Simulation summary

r²SCAN+rVV10 predicts that wurtzite ZnO with Mg on 75% of the cation sites (stress-free, one quasi-random Mg36Zn12O48 cell, uniform polarization reversal through the layered hexagonal structure) has a V/N_cation at the transition state of 22.94 Å³, a c/a (TS) of 1.413 and a calculated bandgap energy (at the transition state) of 3.15 eV.
r²SCAN+rVV10 predicts that Y-doped wurtzite Al0.83Sc0.17N with Y on 4.17% of cation sites (no applied stress, one SQS realization with cell contents Al38Sc8Y2N48) has a volume per cation of 22.43 Å³, a unit-cell c/a ratio of 1.569 and a ⟨u⟩ of 0.3876.